DFT results

Within r²SCAN+U, SrMnSeO6 (space group P312) is found to have a mean phonon frequency ⟨ω⟩ for Sr atoms of 132 1/cm, a mean phonon frequency ⟨ω⟩ for Mn atoms of 357 1/cm, a mean phonon frequency ⟨ω⟩ for Se atoms of 322 1/cm and a mean phonon frequency ⟨ω⟩ for O atoms of 482 1/cm. Within DFT-r2SCAN, Cm<sub>6</sub>HfO<sub>12</sub> (space group R-3) is found to have a mean phonon wavenumber (Cm) of 110 1/cm, a mean phonon frequency ⟨ω⟩ for Hf atoms of 150 1/cm and a mean phonon frequency ⟨ω⟩ for O atoms of 354 1/cm. Cu<sub>3</sub>VSe<sub>2</sub>S<sub>2</sub> (space group Cmm2) was studied in DFT-r2SCAN, where its mean phonon frequency ⟨ω⟩ for Cu atoms equals 144 1/cm, its mean phonon frequency ⟨ω⟩ for V atoms equals 310 1/cm, its mean phonon frequency ⟨ω⟩ for Se atoms equals 165 1/cm and its mean phonon frequency ⟨ω⟩ for S atoms equals 286 1/cm. Within DFT-r2SCAN, Pt<sub>3</sub>In<sub>7</sub> (space group Im-3m) is found to have a mean phonon frequency ⟨ω⟩ for Pt atoms of 100 1/cm and a mean phonon frequency ⟨ω⟩ for In atoms of 110 1/cm. Within r²SCAN+rVV10, YAuTe<sub>2</sub> (space group R3m) is found to have a mean phonon frequency ⟨ω⟩ for Y atoms of 136 1/cm, a mean phonon frequency ⟨ω⟩ for Au atoms of 68 1/cm and a mean phonon frequency ⟨ω⟩ for Te atoms of 101 1/cm. Within r²SCAN+U, SrFeP2O7 (space group P21/c) is found to have a mean phonon frequency ⟨ω⟩ for Sr atoms of 129 1/cm, a mean phonon frequency ⟨ω⟩ for Fe atoms of 199 1/cm, a mean phonon frequency ⟨ω⟩ for P atoms of 642 1/cm and a mean phonon frequency ⟨ω⟩ for O atoms of 514 1/cm. LiBeBO<sub>3</sub> (space group P-1) was studied in DFT-r2SCAN, where its mean phonon frequency ⟨ω⟩ for Li atoms equals 430 1/cm, its mean phonon frequency ⟨ω⟩ for Be atoms equals 663 1/cm, its mean phonon frequency ⟨ω⟩ for B atoms equals 920 1/cm and its mean phonon frequency ⟨ω⟩ for O atoms equals 538 1/cm. YAg(CO<sub>3</sub>)<sub>2</sub> (space group C2/c) was studied in DFT-r2SCAN, where its mean phonon frequency ⟨ω⟩ for Ag atoms equals 82 1/cm, its mean phonon frequency ⟨ω⟩ for Y atoms equals 184 1/cm, its mean phonon frequency ⟨ω⟩ for C atoms equals 1006 1/cm and its mean phonon frequency ⟨ω⟩ for O atoms equals 501 1/cm. BaTm2O4 (space group Pnma) was studied in DFT-r2SCAN, where its mean phonon frequency ⟨ω⟩ for Ba atoms equals 118 1/cm, its mean phonon frequency ⟨ω⟩ for Tm atoms equals 140 1/cm and its mean phonon frequency ⟨ω⟩ for O atoms equals 377 1/cm. Within DFT-r2SCAN, Ga-1212 Sr<sub>2</sub>EuCu<sub>2</sub>GaO<sub>7</sub> is found to have an average phonon frequency of 288 1/cm, a Debye characteristic temperature from the first moment of the phonon spectrum of 553 K, a largest phonon band gap of 15 1/cm, a ZPE of 53.6 meV per atom and a gravimetric heat capacity at constant volume (298 K) of 0.423 J/(g K). 6R-tantalum diselenide (space group R3m) was studied in r²SCAN+rVV10, where its mean phonon frequency ⟨ω⟩ for Ta atoms equals 123 1/cm. ZnGeF<sub>4</sub> (space group P-1) was studied in r²SCAN+rVV10, where its mean phonon frequency ⟨ω⟩ for Zn atoms equals 177 1/cm, its mean phonon frequency ⟨ω⟩ for Ge atoms equals 173 1/cm and its mean phonon frequency ⟨ω⟩ for F atoms equals 280 1/cm. Within r²SCAN+U, GaGeMoO<sub>6</sub> (space group P4<sub>2</sub>nm) is found to have a mean phonon frequency ⟨ω⟩ for Ga atoms of 228 1/cm, a mean phonon frequency ⟨ω⟩ for Ge atoms of 269 1/cm, a mean phonon frequency ⟨ω⟩ for Mo atoms of 267 1/cm and a mean phonon frequency ⟨ω⟩ for O atoms of 493 1/cm. Within DFT-r2SCAN, α-dicesium molybdate (space group Pnma) is found to have a mean phonon frequency ⟨ω⟩ for Cs atoms of 58 1/cm, a mean phonon frequency ⟨ω⟩ for Mo atoms of 283 1/cm and a mean phonon frequency ⟨ω⟩ for O atoms of 387 1/cm. Within r²SCAN+U, MgVO<sub>2</sub> (space group Fd-3m) is found to have a mean phonon frequency ⟨ω⟩ for Mg atoms of 342 1/cm, a mean phonon frequency ⟨ω⟩ for V atoms of 268 1/cm and a mean phonon frequency ⟨ω⟩ for O atoms of 442 1/cm. LiGaAs<sub>2</sub>O<sub>7</sub> (space group C2) was studied in DFT-r2SCAN, where its mean phonon frequency ⟨ω⟩ for Li atoms equals 303 1/cm, its mean phonon frequency ⟨ω⟩ for Ga atoms equals 229 1/cm, its mean phonon frequency ⟨ω⟩ for As atoms equals 333 1/cm and its mean phonon frequency ⟨ω⟩ for O atoms equals 479 1/cm. Within DFT-r2SCAN, Li<sub>2</sub>RhIn (space group F-43m) is found to have a mean phonon frequency ⟨ω⟩ for Li atoms of 329 1/cm, a mean phonon frequency ⟨ω⟩ for Rh atoms of 122 1/cm and a mean phonon frequency ⟨ω⟩ for In atoms of 118 1/cm. Within DFT-r2SCAN, CaCO<sub>3</sub> (calcium carbonate) (space group P321) is found to have a mean phonon frequency ⟨ω⟩ for Ca atoms of 215 1/cm, a mean phonon frequency ⟨ω⟩ for C atoms of 1010 1/cm and a mean phonon frequency ⟨ω⟩ for O atoms of 495 1/cm. Within r²SCAN+rVV10, PtTe (space group R-3m) is found to have a mean phonon frequency ⟨ω⟩ for Pt atoms of 118 1/cm and a mean phonon frequency ⟨ω⟩ for Te atoms of 129 1/cm. Within DFT-r2SCAN, wurtzite aluminum nitride (space group P6<sub>3</sub>mc) is found to have a mean phonon frequency ⟨ω⟩ for Al atoms of 437 1/cm and a mean phonon frequency ⟨ω⟩ for N atoms of 627 1/cm. Within DFT-r2SCAN, LaIr<sub>2</sub>Si<sub>2</sub> (space group I4/mmm) is found to have a mean phonon frequency ⟨ω⟩ for La atoms of 120 1/cm, a mean phonon frequency ⟨ω⟩ for Ir atoms of 137 1/cm and a mean phonon frequency ⟨ω⟩ for Si atoms of 332 1/cm. Cu<sub>6</sub>InO<sub>8</sub> (space group Fm-3m) was studied in DFT-r2SCAN, where its average phonon frequency equals 344 1/cm, its Debye characteristic temperature from the first moment of the phonon spectrum equals 660 K, its largest phonon band gap equals 0 1/cm, its ZPE equals 64.0 meV per atom and its gravimetric heat capacity at constant volume (298 K) equals 0.467 J/(g K). Co(BF<sub>4</sub>)<sub>2</sub> (cobalt tetrafluoroborate) (space group C2/c) was studied in r²SCAN+U+rVV10, where its mean phonon frequency ⟨ω⟩ for Co atoms equals 197 1/cm, its mean phonon frequency ⟨ω⟩ for B atoms equals 893 1/cm and its mean phonon frequency ⟨ω⟩ for F atoms equals 373 1/cm. Within r²SCAN+rVV10, Ho6MnTe2 (space group P-62m) is found to have a mean phonon frequency ⟨ω⟩ for Ho atoms of 91 1/cm, a mean phonon frequency ⟨ω⟩ for Mn atoms of 156 1/cm and a mean phonon frequency ⟨ω⟩ for Te atoms of 104 1/cm. Within DFT-r2SCAN, CuAl<sub>2</sub>CrTi<sub>2</sub>S<sub>8</sub> (space group Cm) is found to have an average phonon frequency of 253 1/cm, a Debye characteristic temperature from the first moment of the phonon spectrum of 486 K, a largest phonon band gap of 12 1/cm, a ZPE of 47.1 meV per atom and a gravimetric heat capacity at constant volume (298 K) of 0.584 J/(g K). Within DFT-r2SCAN, K<sub>2</sub>Sn(OH)<sub>6</sub> (potassium hexahydroxostannate) (space group R-3) is found to have a mean phonon frequency ⟨ω⟩ for K atoms of 126 1/cm, a mean phonon frequency ⟨ω⟩ for Sn atoms of 195 1/cm, a mean phonon frequency ⟨ω⟩ for O atoms of 388 1/cm and a mean phonon frequency ⟨ω⟩ for H atoms of 1694 1/cm. RbAg<sub>3</sub>S<sub>2</sub> (space group C2/m) was studied in DFT-r2SCAN, where its mean phonon frequency ⟨ω⟩ for Rb atoms equals 69 1/cm, its mean phonon frequency ⟨ω⟩ for Ag atoms equals 76 1/cm and its mean phonon frequency ⟨ω⟩ for S atoms equals 200 1/cm. Cs<sub>7</sub>Au<sub>5</sub>O<sub>2</sub> (space group Immm) was studied in DFT-r2SCAN, where its mean phonon frequency ⟨ω⟩ for Cs atoms equals 55 1/cm, its mean phonon frequency ⟨ω⟩ for Au atoms equals 44 1/cm and its mean phonon frequency ⟨ω⟩ for O atoms equals 318 1/cm. Within r²SCAN+rVV10, LaAg<sub>3</sub>(CN)<sub>6</sub>·3H<sub>2</sub>O (space group P6<sub>3</sub>/mcm) is found to have a mean phonon frequency ⟨ω⟩ for Ag atoms of 96 1/cm, a mean phonon frequency ⟨ω⟩ for La atoms of 136 1/cm, a mean phonon frequency ⟨ω⟩ for C atoms of 634 1/cm, a mean phonon frequency ⟨ω⟩ for O atoms of 380 1/cm, a mean phonon frequency ⟨ω⟩ for N atoms of 528 1/cm and a mean phonon frequency ⟨ω⟩ for H atoms of 1623 1/cm. Mn<sub>2</sub>Hf<sub>3</sub>S<sub>8</sub> (space group C2/m) was studied in DFT-r2SCAN, where its mean phonon frequency ⟨ω⟩ for Mn atoms equals 146 1/cm, its mean phonon frequency ⟨ω⟩ for Hf atoms equals 110 1/cm and its mean phonon frequency ⟨ω⟩ for S atoms equals 248 1/cm. Zn<sub>2</sub>MnO<sub>4</sub> (space group P4<sub>3</sub>22) was studied in r²SCAN+U, where its mean phonon frequency ⟨ω⟩ for Zn atoms equals 183 1/cm, its mean phonon frequency ⟨ω⟩ for Mn atoms equals 343 1/cm and its mean phonon frequency ⟨ω⟩ for O atoms equals 463 1/cm. MnIn<sub>2</sub>Se<sub>3</sub>S (space group P1) was studied in r²SCAN+rVV10, where its mean phonon frequency ⟨ω⟩ for Mn atoms equals 162 1/cm, its mean phonon frequency ⟨ω⟩ for In atoms equals 124 1/cm, its mean phonon frequency ⟨ω⟩ for Se atoms equals 143 1/cm and its mean phonon frequency ⟨ω⟩ for S atoms equals 238 1/cm.